Simulation summary

GaIn3S2Se2 in #156, -1% biaxial strain in the (0001) plane by PET-OMat-S+D3(BJ) (machine-learned potential) (remark: without LO-TO splitting) => highest optical phonon frequency at Γ 287 cm^-1
FeMn2Ni in #123, on the lattice of FePt2Ni by LDA => elastic stiffness constant C44 66.59 GPa
Br3Cl3Cs2Pb2 in #115 by rSCAN (remark: doubtful: it includes the strain energy of another functional's geometry) => total-energy difference E − E(ordered Pmmm) 6.901 meV/atom
NaNbS2 in #194 by GGA-PBE => calculated minimum direct band gap 1.363 eV
Ba2O9SrTi3 in #25, +3% shear strain between [100] and [001] by GGA-PBE (remark: doubtful: the cells may differ in a second way, such as a distortion that only some of them made, so their differences needn't come from the stated change) => average nearest-neighbour interatomic distance 2.057 Å, minimum first-shell coordination distance d_min of Sr 2.652 Å, longest Sr–neighbour distance in the first coordination sphere 3.501 Å
LaP2Ru2 in #139 by PET-OMAD-S (machine-learned potential) => average volume per atom 17.1 Å3/atom
α-tungsten(VI) oxide in #130, at 4 GPa by PET-OMat-S (machine-learned potential) => softest optical mode frequency at q = 0 (negative if unstable) -37.91 cm^-1
ClNPt2 in #115 by PET-OMAD-S (machine-learned potential) => K_0 139 GPa